Simulation summary

Within v2-sregTM, a neutral Al vacancy defect (site 2 of 3) in Al₅P₂Sb₃ (I4̄m2, tetragonal) (supercell of 50 atoms) is found to have a net spin magnetisation per cell of 1.086 Bohr magnetons and a largest local spin magnetic moment μ_spin of 0.072 Bohr magnetons.
Within r2SCAN, Ga substituting for Zn in Ca₃ZnMnO₆ (R3̄c, rhombohedral) (1 out of 4) (remark: not the ground state; doubtful: the run may have ended in a false, metastable or unconverged electronic or spin state) is found to have a net spin magnetisation per cell of 11 Bohr magnetons and a largest local spin magnetic moment μ_spin of 2.453 Bohr magnetons.
Within PBEsol, Pb substituting for Al in tetracalcium trialuminate (Ca₄Al₆O₁₃) (I4̄3m, cubic) (1 out of 12) is found to have a net spin magnetisation per cell of 1 Bohr magnetons and a largest local spin magnetic moment μ_spin of 0.150 Bohr magnetons.
Within N12, Sb substituting for S in BeCd3S4 (P-43m) (1 in 16) is found to have a net spin magnetisation per cell of 1 Bohr magnetons and a largest local spin magnetic moment μ_spin of 0.196 Bohr magnetons.